Simulation summary

compound & symmetry & case & theory & result \\
\hline
BC8 silicon & - & +1.5% uniaxial deformation along [001] & modified Tersoff (force field) & lowest optical phonon at the zone centre (negative if imaginary) 109.9 cm⁻¹ \\
MgCd$_{2}$Zn$_{3}$Se$_{6}$ & No. 25 & - & PBEsol & lowest optical phonon at the zone centre (negative if imaginary) 33.11 cm⁻¹ \\
MgScAuCu & No. 216 & - & HSE06 & lowest optical phonon at the zone centre (negative if imaginary) 76.83 cm⁻¹ \\
cesium telluride & No. 225 & - & r2SCAN & lowest optical phonon at the zone centre (negative if imaginary) 52.85 cm⁻¹ \\
Mn$_{6}$N & No. 162 & -1.6% biaxial strain parallel to (0001) & r2SCAN & lowest optical phonon at the zone centre (negative if imaginary) 184.2 cm⁻¹ \\
NiAu$_{4}$Li & No. 123 & - & PBEsol & lowest optical phonon at the zone centre (negative if imaginary) 44.40 cm⁻¹ \\
Sn$_{3}$P$_{4}$ & No. 215 & - & PET-OMAD-S (machine-learned potential) & lowest optical phonon at the zone centre (negative if imaginary) 68.57 cm⁻¹ \\
scandium(III) sulfide & No. 148 & - & PBEsol & lowest optical phonon at the zone centre (negative if imaginary) 124.0 cm⁻¹; mean electronic relative permittivity 8.242; long-wavelength refractive index (mean over directions) 2.871; birefringence (extraordinary less ordinary index) -0.130 \\